Computed values

| Formula | Symmetry | System | Functional | Remark | Result |
|---|---|---|---|---|---|
| β-Ga2O3 | - | Pt on the Ga site, in its lowest form at each charge | DD-r2SCAN | not checked against measurements | relaxation volume (charge 0) 6.2 Å³ |
| m-HfO2 | - | complex formed by Al on the Hf site and interstitial H, charge +1, spin 1/2, about C1 symmetry, nucleus: O with 3 Hf at 2.13 to 2.20 Å, with the most spin | r2SCAN on HSE06 geometries | a lower, rearranged state exists; in a test radical the isotropic part was over 25% off the all-electron value | isotropic ¹⁷O hyperfine coupling a -87.2 MHz; axial ¹⁷O hyperfine coupling b (A∥ = a + 2b) -104 MHz |
| Si(OH)F-Si + HO2⁻ reaction (aqueous Si-Si oxidation, Si(100) modeled as an edge of the H-terminated Si10 cage) | - | 3 further explicit waters, etchant at 1 mol/L, multistep oxidation | r2SCAN-D4/SMD//B3LYP-D4 | this method missed its lab check; no saddle was found, so a constrained structure stands in for it | Gibbs energy of the first transition state relative to the separated reactants (Si-O forms, 25 °C) 9.5 kJ/mol |
| zinc-blende BP | F-43m | interstitial H | HSE06 | not checked against measurements | transition level above valence band (+1/0) 0.96 eV; transition level below conduction band (+1/0) 1.00 eV; transition level above valence band (0/-1) 1.33 eV; transition level below conduction band (0/-1) 0.64 eV |
| zinc-blende GeSi | F-43m | Nb on the Ge site, ordered model, charge -1, 2 unpaired electrons, no free-carrier scattering | HSE06 (partly with r2SCAN force constants) + T-matrix and Boltzmann transport | the same calculation in r2SCAN missed its lab check on dopants that give free carriers; leaves out scattering by the defect's spin or reorientation; from a small supercell, whose images affect the defect strongly; the real, disordered material conducts heat much less well | lattice thermal conductivity at 300 K (1e17 defects/cm³) 132 W/(m K); lattice thermal conductivity at 300 K (1e18 defects/cm³) 127 W/(m K); lattice thermal conductivity at 300 K (1e19 defects/cm³) 100 W/(m K); lattice thermal conductivity at 300 K (1e20 defects/cm³) 50.1 W/(m K); lattice thermal conductivity at 300 K (1e21 defects/cm³) 18.0 W/(m K) |
| layered hexagonal (held flat) AlN with Mg on 8.33% of the cation sites and Hf on 8.33% of the cation sites | - | stress-free, one quasi-random Al40Mg4Hf4N48 cell | PBEsol | not checked against measurements | lattice constant a 3.358 Å; lattice constant c 4.223 Å |
| pair of neutral In and Cs atoms in vacuum | - | lowest electronic state found, classical scattering by the repulsive part of the potential, In striking Cs at rest, by laboratory energy | scalar-relativistic r2SCAN | not checked against measurements | nuclear stopping cross section (at 186 eV) 549 eV Å²; nuclear stopping cross section (at 559 eV) 1040 eV Å²; nuclear stopping cross section (at 1864 eV) 1960 eV Å²; nuclear stopping cross section (at 5592 eV) 3130 eV Å² |
| PH3 adsorbed on Ge(100)-(2×1) with one OH and one H per dimer, all OH on the same side of the row | - | coverage 0.78 per nm², intact | r2SCAN+rVV10 | - | net Bader charge on the adsorbate 0.04 e; vacuum level shift on adsorption -0.18 eV |
| dehydrated surface of amorphous SiO2 bearing strained, exposed Si centers and 1.4 free OH groups per square nanometer | - | reaction AsH3 → AsH2* + H* (with the H going to the surface's O, opening one of the surface's Si-O bonds), 1.45 nm² cell | optB88-vdW//r2SCAN+rVV10 | r2SCAN+rVV10 missed its lab check on barriers; one patch of a glass that a learned potential made; the slab has a lower form | activation barrier (from the adsorbed state) 1.02 eV; transition-state energy (relative to the separated reactants) 0.61 eV |
| oxygen interstitial near the heterointerface of an amorphous SiO2 film on amorphous InGaZnO4 | - | 2.9 Å into the amorphous InGaZnO4 from interface 2, bonded to 2 O + 1 Zn at charge +2, bonded to 1 In + 1 Si + 2 Zn at charge -2 | HSE06 | one site in one model; its depth differs with its charge; this method missed its lab check | transition level above valence band of amorphous InGaZnO4 (+1/0) 1.15 eV; transition level below conduction band of amorphous InGaZnO4 (+1/0) 1.47 eV; transition level above valence band of amorphous SiO2 (+1/0) 2.32 eV; transition level below conduction band of amorphous SiO2 (+1/0) 5.15 eV |
| ligand exchange [TaO(OH)3(H2O)2] + C6H5NO2 → [TaO(C6H4NO2)(OH)2(H2O)] + 2 H2O in water | - | ligand, in any protonation state: picolinate | ωB97M-V/C-PCM//B3LYP-D4 with no outer waters | not checked against measurements, and ωB97M-V/SMD's mean absolute error on binding constants is 8.1 log units | log10 of the equilibrium constant at 25 °C 10.8 |
| single Ir atom on freestanding 1T-HfSe2 monolayer with two Se vacancies at nearest sites on opposite faces | - | - | rev-vdW-DF2 on r2SCAN+rVV10 geometries | not checked against measurements; the empty opening is metastable; leaving the opening costs more | barrier to pass through the sheet from where it lands 1.43 eV |
| NO/porous h-BN (one molecule, free-standing monolayer, one six-atom ring removed, one H on each of the 6 pore-edge atoms) | - | at the transition state for passing through | HSE06-D3(BJ) on r2SCAN+rVV10 geometries | the molecule can also react with the sheet | net spin moment 1 μB; theoretical gap between the filled and empty levels at Γ (in a periodic sheet of 72 atoms) 2.60 eV |
| diamond cubic Si | Fd-3m | interstitial Ti, charge +2, spin 1, about C3v symmetry, nucleus: Si with 4 Si at 2.34 to 2.42 Å and 1 Ti at 2.51 Å, 2.51 Å from the atom with the most spin | HSE06 | - | net spin on the atom (in its Voronoi cell) 0.058 electrons; net s spin on the atom (in its PAW sphere) -0.001 electrons; net p spin on the atom (in its PAW sphere) 0.008 electrons; net d spin on the atom (in its PAW sphere) 0.004 electrons |
| single Mg atom on bicrystalline freestanding monolayer h-BN, 21.8° tilt boundary, 5-7 ring structure with B-B bonds | - | - | r2SCAN+rVV10 | this method missed its lab check | binding energy (at its deepest site, against the free atom, positive if bound) 0.24 eV; energy relative to the free atom (at the transition state for passing through) 4.35 eV; energy relative to bulk Mg (at its deepest site) 1.57 eV; energy relative to bulk Mg (at the transition state for passing through) 6.16 eV; energy relative to an adatom on the pristine sheet (at its deepest site) -0.10 eV; energy relative to an adatom on the pristine sheet (at the transition state for passing through) 4.49 eV |
| gaseous Cr(thd)3 | - | thd: 2,2,6,6-tetramethyl-3,5-heptanedionato | PBE0-D3(BJ) | - | Cr-O distance (centre to ligand) 1.962 Å; intrinsic atomic orbital charge on the central Cr 1.51 e; Bader charge on the central Cr 1.96 e |